Calculated properties

## ordered W$_{0.5}$Mo$_{0.5}$Al$_2$ in P4/mmm
a learned potential, on a structure that the potential relaxed and DFT didn't results
volume of the MLFF-optimized structure without DFT optimization: 15.16 Å3/atom
ΔE$_f$ with both energy and relaxation from an ML potential instead of DFT: -0.023 eV atom⁻¹
machine-learned force field energy above the hull of competing phases (MLFF-optimised geometry, not optimised by DFT): 241 meV per atom

## HgHf$_2$TiS$_6$ in P$\bar{6}$2m
a learned potential, on a structure that the potential relaxed and DFT didn't results
volume of the MLFF-optimized structure without DFT optimization: 24.66 Å3/atom
ΔE$_f$ with both energy and relaxation from an ML potential instead of DFT: -1.429 eV atom⁻¹
machine-learned force field energy above the hull of competing phases (MLFF-optimised geometry, not optimised by DFT): 75 meV per atom

## BaPdZn in P6$_3$/mmc
a learned potential, on a structure that the potential relaxed and DFT didn't results
volume of the MLFF-optimized structure without DFT optimization: 25.92 Å3/atom
ΔE$_f$ with both energy and relaxation from an ML potential instead of DFT: -0.537 eV atom⁻¹
machine-learned force field energy above the hull of competing phases (MLFF-optimised geometry, not optimised by DFT): -16 meV per atom

## Ca2LaPtGe2 in Pnma
a learned potential, on a structure that the potential relaxed and DFT didn't results
volume of the MLFF-optimized structure without DFT optimization: 25.50 Å3/atom
ΔE$_f$ with both energy and relaxation from an ML potential instead of DFT: -0.806 eV atom⁻¹
machine-learned force field energy above the hull of competing phases (MLFF-optimised geometry, not optimised by DFT): 75 meV per atom

## MgZr6S8 in Fm-3m
a learned potential, on a structure that the potential relaxed and DFT didn't results
volume of the MLFF-optimized structure without DFT optimization: 18.36 Å3/atom
ΔE$_f$ with both energy and relaxation from an ML potential instead of DFT: -1.643 eV atom⁻¹
machine-learned force field energy above the hull of competing phases (MLFF-optimised geometry, not optimised by DFT): 208 meV per atom

## Ti2NbRe in Fm-3m
a learned potential, on a structure that the potential relaxed and DFT didn't results
volume of the MLFF-optimized structure without DFT optimization: 16.01 Å3/atom
ΔE$_f$ with both energy and relaxation from an ML potential instead of DFT: -0.096 eV atom⁻¹
machine-learned force field energy above the hull of competing phases (MLFF-optimised geometry, not optimised by DFT): 121 meV per atom

## NiIrGaGe in R3
a learned potential, on a structure that the potential relaxed and DFT didn't results
volume of the MLFF-optimized structure without DFT optimization: 13.47 Å3/atom
ΔE$_f$ with both energy and relaxation from an ML potential instead of DFT: -0.396 eV atom⁻¹
machine-learned force field energy above the hull of competing phases (MLFF-optimised geometry, not optimised by DFT): 37 meV per atom

## Cu10PtS12 in P-3m1
a learned potential, on a structure that the potential relaxed and DFT didn't results
volume of the MLFF-optimized structure without DFT optimization: 17.23 Å3/atom
ΔE$_f$ with both energy and relaxation from an ML potential instead of DFT: -0.146 eV atom⁻¹
machine-learned force field energy above the hull of competing phases (MLFF-optimised geometry, not optimised by DFT): 126 meV per atom

## La$_4$AsO$_4$I in Cmmm
a learned potential, on a structure that the potential relaxed and DFT didn't results
volume of the MLFF-optimized structure without DFT optimization: 21.36 Å3/atom
ΔE$_f$ with both energy and relaxation from an ML potential instead of DFT: -3.141 eV atom⁻¹
machine-learned force field energy above the hull of competing phases (MLFF-optimised geometry, not optimised by DFT): 18 meV per atom